cubic Cr4Fe8AlGa3 in P-43m by DFT-PBEsol (remark: doubtful) => formation energy -0.04 eV per atom
Cs2SrSe2O8 in R-3m by DFT-HSE06 => formation energy -1.59 eV per atom
Sc4AgCu2Ga in R-3m by DFT-PBEsol => formation energy -0.37 eV per atom
orthorhombic CaPdGe2 in Cmcm by DFT-r2SCAN => formation energy -0.63 eV per atom
ScNb2Rh9 in P4/mmm by MACE-MPA-0 (machine-learned potential) => formation energy -0.56 eV per atom
monoclinic In4Bi in C2/m by DFT-r2SCAN (remark: doubtful: it includes the strain energy of another functional's geometry) => formation energy 0.04 eV per atom
tetragonal BaIn6AlGa in P4mm by DFT-r2SCAN => formation energy -0.17 eV per atom
hexagonal Zr2VC in P63/mmc by DFT-HSE06 (remark: doubtful: it includes the strain energy of another functional's geometry) => formation energy -0.38 eV per atom
tetragonal RhIn6 in P4/mmm by SevenNet-0 (machine-learned potential) (remark: doubtful: it relaxed to a cell whose proportions differ from the given one's by over 8%) => formation energy -0.15 eV per atom
SnSi4 in Imm2 by PET-MAD-S 1.6 (machine-learned potential) => formation energy 0.10 eV per atom
rhombohedral ZnInF6 in R-3 by r2SCAN+rVV10+SOC (remark: doubtful: it includes the strain energy of another functional's geometry) => formation energy -2.31 eV per atom
Ce2Cu2In in P4/mbm by DFT-HSE06 (remark: doubtful: it includes the strain energy of another functional's geometry) => formation energy -0.23 eV per atom
orthorhombic FeCo5Al6 in Cmmm by SevenNet-0 (machine-learned potential) => formation energy -0.61 eV per atom
hexagonal TiCu2Al in P63/mmc by DFT-r2SCAN => formation energy -0.29 eV per atom
Ca2FeO3Br in P4/nmm, sheet, 1 layer by rVV10 (remark: not the ground state) => formation energy -2.36 eV per atom
monoclinic NiAu2Zn2 in C2/m by DFT-r2SCAN => formation energy -0.13 eV per atom
monoclinic Pd3Cu7 in C2/m by DFT-HSE06 (remark: doubtful: it includes the strain energy of another functional's geometry) => formation energy -0.17 eV per atom
orthorhombic ScCu2Ag3 in Imm2 by DFT-r2SCAN => formation energy -0.09 eV per atom
monoclinic Sc2PdZn6 in C2/m by r2SCAN-L (remark: doubtful: it includes the strain energy of another functional's geometry) => formation energy -0.34 eV per atom
InAlGa2P3Sb in Pm by PET-OMAD-S (machine-learned potential) => formation energy -0.25 eV per atom
monoclinic Au3In3S3TeSe2 in Cm by DFT-r2SCAN (remark: doubtful: this method may have relaxed the cell to another structure than the given one) => formation energy -0.32 eV per atom
NiAgCu4 in P-3m1 by DFT-r2SCAN => formation energy 0.11 eV per atom
monoclinic BaGaSnSb3 in P21/m by PET-OMat-S (machine-learned potential) => formation energy -0.33 eV per atom
Ca2Cu3Zn in P63/mmc by SOGGA (remark: doubtful: it includes the strain energy of another functional's geometry) => formation energy -0.09 eV per atom